Simulation summary

trigonal Ga2NSb (P3m1, no. 156) by HSE06 => average DOS within approximately ±0.4 eV of the Fermi level 0.224 states/eV per atom
monoclinic Zr3PdSi3 (C2/m, no. 12) by r2SCAN => average DOS within approximately ±0.4 eV of the Fermi level 0.423 states/eV per atom
monoclinic CuGa2Te4 (C2, no. 5) by PBEsol => average DOS within approximately ±0.4 eV of the Fermi level 0.480 states/eV per atom, energy relative to the I-42m ordering -4.684 meV per atom
monoclinic Ta2Nb4As3Bi3 (Cm, no. 8), +3% isotropic strain within the (100) plane by r2SCAN => average DOS within approximately ±0.4 eV of the Fermi level 0.413 states/eV per atom, energy relative to the unstrained structure 26.39 meV per atom, mean in-plane stress (negative in compression) 6.763 GPa
orthorhombic HfCoSi (Pnma, no. 62), -1% isotropic strain within the (010) plane by r2SCAN => average DOS within approximately ±0.4 eV of the Fermi level 0.646 states/eV per atom, energy relative to the unstrained structure 3.202 meV per atom, mean in-plane stress (negative in compression) -3.538 GPa
CaZrN2 (P4/mmm), P2/m order with 67% unlike pairs by PBEsol => average DOS within approximately ±0.4 eV of the Fermi level 0.178 states/eV per atom, energy relative to the R-3m ordering 233.3 meV per atom
hexagonal Mg2Cu3Ge (P63/mmc, no. 194) by OFR2 => average DOS within approximately ±0.4 eV of the Fermi level 0.229 states/eV per atom
tetragonal Ti8N (P42/mnm, no. 136) by PBEsol => average DOS within approximately ±0.4 eV of the Fermi level 1.498 states/eV per atom
cubic TaMo15 (Pm-3m, no. 221), +1% isotropic strain within the (001) plane by r2SCAN+SOC => average DOS within approximately ±0.4 eV of the Fermi level 0.566 states/eV per atom
Mg2ZnAl (P1) by LDA => average DOS within approximately ±0.4 eV of the Fermi level 0.332 states/eV per atom
NbVTi2O8 (C222) by LAK => average DOS within approximately ±0.4 eV of the Fermi level 0.262 states/eV per atom, spin polarization around the Fermi energy 94.02 %, largest atomic spin magnetic moment 1.751 Bohr magnetons
Ni9ZnBi2 (P4/mmm) by LDA => average DOS within approximately ±0.4 eV of the Fermi level 0.830 states/eV per atom, spin polarization around the Fermi energy -5.10 %, largest atomic spin magnetic moment 0.136 Bohr magnetons